Computed values

1. CaCdAg$_{4}$S$_{4}$ (C2/m): DFT (r2SCAN) electron effective mass 0.10 m_e
2. ordered In$_{0.4}$Al$_{0.6}$As (I$\bar{4}$m2), under an applied pressure of 1 GPa: DFT (PBEsol) (remark: without LO-TO splitting) highest zone-center phonon 370 cm-1